First-principles data

crystal; method; VRH shear modulus G [GPa]; aggregate Young's modulus Y (VRH) [GPa]; elastic tensor component C11 [GPa]; elastic tensor component C12 [GPa]; elastic tensor component C44 [GPa]; experiment
B1 FRb; PBE; 13.32; 33.97; 50.28; 12.64; 10.53; shear modulus = 13 GPa (rocksalt), Young's modulus = 33.35 GPa (NaCl structure, polycrystal, 298 K, Voigt-Reuss-Hill average of single-crystal constants, from single-crystal elastic constants), C11 = 55.2 GPa (NaCl type, single crystal, 298 K), C12 = 12.5 GPa (rock salt, single crystal), C44 = 9.6 GPa (rocksalt, low-temperature limit)